Computed values

* InAl4P4Sb (space group R3m), +3% biaxial strain in the (0001) plane: r2SCAN-L (remark: doubtful) mean electron mass 0.40 m_e